[PBEsol on HSE06 geometries] GaN, Mn–Li defect pair (Mn_Ga–Li_Ga), charge +1, spin 1/2, about Cs symmetry, nucleus: Ga with 4 N at 1.92 to 2.00 Å, 3.17 Å from the atom with the most spin, mean of 2 alike (remark: the ground state is unsure; may not be the lowest state of this charge; may be spin-contaminated; the isotropic part lacks core polarization): isotropic ⁶⁹Ga hyperfine coupling a = 62.9 MHz, axial ⁶⁹Ga hyperfine coupling b (A∥ = a + 2b) = 6.09 MHz
[r²SCAN on HSE06 geometries] beta-Ga2O3 (C2/m), Li on Ga's site, charge -1, spin 1/2, on the Ga site with 4 O at a mean 1.84 Å, about Cs symmetry, nucleus: Ga with 4 O at 1.83 to 1.86 Å, 4.27 Å from the atom with the most spin (remark: the isotropic part lacks core polarization; in a test radical the isotropic part was over 25% off the all-electron value): isotropic ⁶⁹Ga hyperfine coupling a = -4.73 MHz, axial ⁶⁹Ga hyperfine coupling b (A∥ = a + 2b) = 0.23 MHz
[r²SCAN on HSE06 geometries] zinc-blende GaAs (F-43m), Zn on Ga's site next to a vacancy of As, charge +1, spin 1/2, about Cs symmetry, nucleus: Ga with 3 As at 2.45 to 2.46 Å, with the most spin (remark: this charge is never the stable one; the isotropic part lacks core polarization; in a test radical the isotropic part was over 25% off the all-electron value): isotropic ⁶⁹Ga hyperfine coupling a = 778 MHz, axial ⁶⁹Ga hyperfine coupling b (A∥ = a + 2b) = 71.4 MHz